Within r²SCAN on r²SCAN+rVV10 geometries, a Se atom (bonded to 2 H, and to Al of the surface) of intact adsorbed H2Se on bare α-Al2O3 (0001) substrate (coverage 0.73 per nm²) (remark: at best metastable, as a reacted form is lower) is found to have a Bader charge of Se (ground state) of -0.04 e, a Bader charge of Se (with the core hole, counting its charge) of 0.11 e and an adsorbate's gain of Bader electrons with the core hole (which overstates the charge transfer) of 0.22.